Calculated properties

a free-standing (001) film of 4 cation layers cut from polar orthorhombic (Pca21) HfO2, polar axis c, with 2 × (O replaced by 2 F) on each face per 26 Å² cell, faces named by its polarization as cut by one-shot HSE06 on r2SCAN+rVV10 orbitals and geometries (remark: not checked against measurements; the film left that phase as it relaxed, and what it became depends on the search) => surface excess energy per unit area, averaged over the top and bottom surfaces and referenced to the crystal and free HF and H₂O at 0 K -1.498 J/m2, E_form referenced to monoclinic P21/c bulk and free molecular HF and H₂O at 0 K -540.8 meV per cation
vacuum-separated ZrO₂ (100) slab containing 6 cation planes and constructed from the nonpolar orthorhombic structure (space group Pbcn), indexed to lattice parameters 5.0, 5.6 and 5.2 Å, clean slab with relaxed in-plane lattice vectors, areas of the bulk-truncated slab by LDA on r2SCAN+rVV10 geometries (remark: not checked against measurements; the Pbcn crystal isn't quite a minimum; the film left that phase as it relaxed, and what it became depends on the search) => surface excess energy per unit area relative to the parent crystal, averaged over both sides 1.370 J/m2, energy with respect to the bulk monoclinic (P21/c) phase 612.9 meV per cation, unsigned vacuum potential jump ΔV_vac between opposite faces 0.26 eV
substrate-free Hf₀.₅Zr₀.₅O₂ film with a thickness of 2 cation layers, cut parallel to the (001) plane of the polar Pca21 crystal, polar along c, Hf and Zr ordered in alternate layers, after adsorption of 2 H₂O on each face of the 26 Å² cell by PBEsol on r2SCAN+rVV10 geometries (remark: not checked against measurements; includes the effect of the field from its faces' net charge; it may have no barrier to the lower form; only metastable) => surface excess energy per unit area relative to the parent crystal and gaseous H₂O at 0 K, averaged over both sides -0.140 J/m2, relative energy (references: bulk monoclinic P21/c and free H₂O, 0 K) -59.5 meV per cation
2-cation-layer free-standing (0001) slab of hexagonal wurtzite GaN (P63mc), bare, faces named by its polarization as cut by HSE06 on r2SCAN+rVV10 geometries (remark: not checked against measurements; the film left that phase as it relaxed, and what it became depends on the search) => surface excess energy per unit area relative to the parent crystal, averaged over both sides 1.218 J/m2, ΔE vs. bulk WZ (P63mc) 667.6 meV per cation, vacuum level difference between the polar faces (positive minus negative) 0.00 eV